DD-r²SCANH with spin-orbit coupling predicts that cesium rubidium rhenium oxide (CsRbRe2O8) [I-4, no. 82] has a difference between the lowest direct and fundamental band gaps (E_dir − E_g) in DD-r2SCANH of 0.00 eV.
DD-r²SCANH with spin-orbit coupling gives CsGe4(SeH)3Se7 [R3] a difference between the lowest direct and fundamental band gaps (E_dir − E_g) in DD-r2SCANH of 0.12 eV.
DD-r²SCANH with spin-orbit coupling gives ScOI [P4/nmm, no. 129] a difference between the lowest direct and fundamental band gaps (E_dir − E_g) in DD-r2SCANH of 0.40 eV.
DD-r²SCANH with spin-orbit coupling predicts that Ga3SbP2 [Imm2, no. 44] has a difference between the lowest direct and fundamental band gaps (E_dir − E_g) in DD-r2SCANH of 0.05 eV.
DD-r²SCANH with spin-orbit coupling predicts that Cs2SnICl3 [Aem2] has a difference between the lowest direct and fundamental band gaps (E_dir − E_g) in DD-r2SCANH of 0.02 eV.
DD-r²SCANH with spin-orbit coupling predicts that sodium tin chloride (NaSn2Cl5) [I4/mcm, no. 140] has a difference between the lowest direct and fundamental band gaps (E_dir − E_g) in DD-r2SCANH of 0.05 eV.
DD-r²SCANH with spin-orbit coupling gives SrCd(TeO3)2 [P1, no. 1] a difference between the lowest direct and fundamental band gaps (E_dir − E_g) in DD-r2SCANH of 0.14 eV.
DD-r²SCANH with spin-orbit coupling gives BaSbSe2I [P212121, no. 19] a difference between the lowest direct and fundamental band gaps (E_dir − E_g) in DD-r2SCANH of 0.60 eV.
DD-r²SCANH with spin-orbit coupling predicts that fluorite-type SrBr2 has a difference between the lowest direct and fundamental band gaps (E_dir − E_g) in DD-r2SCANH of 0.21 eV.
DD-r²SCANH with spin-orbit coupling gives CsSiPTe [C2] a difference between the lowest direct and fundamental band gaps (E_dir − E_g) in DD-r2SCANH of 0.00 eV.
DD-r²SCANH with spin-orbit coupling gives rubidium copper arsenide (Rb3Cu3As2) [R-3m, no. 166] a difference between the lowest direct and fundamental band gaps (E_dir − E_g) in DD-r2SCANH of 0.00 eV.
DD-r²SCANH with spin-orbit coupling predicts that Sr2OI2 [Ibam, no. 72] has a difference between the lowest direct and fundamental band gaps (E_dir − E_g) in DD-r2SCANH of 0.25 eV.
DD-r²SCANH with spin-orbit coupling gives LuTeCl [Pmmn] a difference between the lowest direct and fundamental band gaps (E_dir − E_g) in DD-r2SCANH of 0.31 eV.
DD-r²SCANH with spin-orbit coupling gives Ba2NF [I41/amd, no. 141] a difference between the lowest direct and fundamental band gaps (E_dir − E_g) in DD-r2SCANH of 0.05 eV.
DD-r²SCANH with spin-orbit coupling predicts that cesium thallium chloride (CsTlCl2) [Fm-3m, no. 225] has a difference between the lowest direct and fundamental band gaps (E_dir − E_g) in DD-r2SCANH of 0.31 eV.
DD-r²SCANH with spin-orbit coupling gives KPb(CO3)F [P-6m2, no. 187] a difference between the lowest direct and fundamental band gaps (E_dir − E_g) in DD-r2SCANH of 0.00 eV.
DD-r²SCANH with spin-orbit coupling predicts that YCl3 [P63/m] has a difference between the lowest direct and fundamental band gaps (E_dir − E_g) in DD-r2SCANH of 0.00 eV.
DD-r²SCANH with spin-orbit coupling predicts that rubidium sodium niobium oxide (RbNaNb2O6) [R3m, no. 160] has a difference between the lowest direct and fundamental band gaps (E_dir − E_g) in DD-r2SCANH of 0.00 eV.
DD-r²SCANH predicts that magnesium titanium oxide (Mg2TiO4) [Imma, no. 74] has a difference between the lowest direct and fundamental band gaps (E_dir − E_g) in DD-r2SCANH of 0.01 eV.
DD-r²SCANH with spin-orbit coupling predicts that Cu3Ga7S12 [P-4] has a difference between the lowest direct and fundamental band gaps (E_dir − E_g) in DD-r2SCANH of 0.17 eV.
DD-r²SCANH with spin-orbit coupling predicts that strontium tin tungsten oxide (Sr4SnW2O12) [R-3, no. 148] has a difference between the lowest direct and fundamental band gaps (E_dir − E_g) in DD-r2SCANH of 0.05 eV.
DD-r²SCANH with spin-orbit coupling gives RaSn(BO3)2 [R-3] a difference between the lowest direct and fundamental band gaps (E_dir − E_g) in DD-r2SCANH of 0.17 eV.
DD-r²SCANH predicts that rock salt ScN [Fm-3m, no. 225] has a difference between the lowest direct and fundamental band gaps (E_dir − E_g) in DD-r2SCANH of 1.02 eV.
DD-r²SCANH with spin-orbit coupling predicts that potassium bromide (KBr3) [Pbca, no. 61] has a difference between the lowest direct and fundamental band gaps (E_dir − E_g) in DD-r2SCANH of 0.03 eV.
DD-r²SCANH predicts that Si3P2 [C2/m] has a difference between the lowest direct and fundamental band gaps (E_dir − E_g) in DD-r2SCANH of 0.00 eV.
DD-r²SCANH with spin-orbit coupling predicts that TlBa2Nb3O10 [P4/mmm] has a difference between the lowest direct and fundamental band gaps (E_dir − E_g) in DD-r2SCANH of 0.36 eV.
DD-r²SCANH with spin-orbit coupling predicts that Ba2Sr4N3H3 [Cm, no. 8] has a difference between the lowest direct and fundamental band gaps (E_dir − E_g) in DD-r2SCANH of 0.08 eV.
DD-r²SCANH with spin-orbit coupling predicts that BaHI [P4/nmm] has a difference between the lowest direct and fundamental band gaps (E_dir − E_g) in DD-r2SCANH of 0.00 eV.
DD-r²SCANH with spin-orbit coupling predicts that calcium magnesium arsenide (CaMg2As2) [P-3m1, no. 164] has a difference between the lowest direct and fundamental band gaps (E_dir − E_g) in DD-r2SCANH of 0.64 eV.
DD-r²SCANH with spin-orbit coupling predicts that YSI [Pmmn, no. 59] has a difference between the lowest direct and fundamental band gaps (E_dir − E_g) in DD-r2SCANH of 0.00 eV.
DD-r²SCANH with spin-orbit coupling predicts that aluminum uranium oxide (Al2UO6) [P42/mnm, no. 136] has a difference between the lowest direct and fundamental band gaps (E_dir − E_g) in DD-r2SCANH of 0.08 eV.
DD-r²SCANH gives LiCaF3 [Pm-3m] a difference between the lowest direct and fundamental band gaps (E_dir − E_g) in DD-r2SCANH of 0.19 eV.